With SevenNet-l3i5 (machine-learned potential), we obtain for NiHfO3 (R-3, rhombohedral) a bulk modulus of 167 GPa. Calculations on RuIr2Co3 (P3m1, trigonal) with MACE-MPA-0 (machine-learned potential) yield a bulk modulus of 278 GPa. With optB86b-vdW, we obtain for Sc2AlN3 (P-3m1) a bulk modulus of 221 GPa. Calculations on Li2CS3 (P63/mcm, hexagonal) with MACE-MPA-0 (machine-learned potential) yield a bulk modulus of 40 GPa. With PET-OMAD-S (machine-learned potential), we obtain for Ta4WTiC6 (P3m1, trigonal) a bulk modulus of 300 GPa. Calculations on CsBaI3 (Pm-3m, cubic) with PBE yield a bulk modulus of 11 GPa. With WC, we obtain for BaSrPb2O6 (Fm-3m, cubic) a bulk modulus of 111 GPa. With PET-OMat-S (machine-learned potential), we obtain for CdGa2S4 (Fd-3m) a bulk modulus of 70 GPa. Calculations on fluorite-type cobalt disilicide with PET-OMat-S (machine-learned potential) yield a bulk modulus of 178 GPa. Measurements on CoSi2 (Fm-3m) find a bulk modulus of 158 GPa (298 K, 660 Å film on Si(100), from fitted C11 and C12, Brillouin scattering). With GFN1-xTB (tight binding), we obtain for ordered AlP0.75As0.25 (I-42m, tetragonal) a bulk modulus of 69 GPa. Calculations on ScAl3O6 (R3, rhombohedral) with PBE yield a bulk modulus of 206 GPa. Calculations on SnSi2O6 (C2, monoclinic) with PBEsol yield a bulk modulus of 29 GPa. Calculations on Mn4HgPb (P-6m2, hexagonal) with MACE-MPA-0 (machine-learned potential) (remark: not the ground state) yield a bulk modulus of 70 GPa. Calculations on KTlBr2 (P-3m1, trigonal) with MACE-MPA-0 (machine-learned potential) yield a bulk modulus of 20 GPa. With GFN1-xTB (tight binding), we obtain for gallium(III) arsenide (I4mm, tetragonal) (under an applied pressure of 1.5 GPa) a bulk modulus of 61 GPa. In the lab, GaAs (cubic, F-43m) at ambient pressure shows a bulk modulus of 75 GPa. With MACE-MPA-0 (machine-learned potential), we obtain for Sr2HfTiO6 (P4/mmm) a bulk modulus of 168 GPa.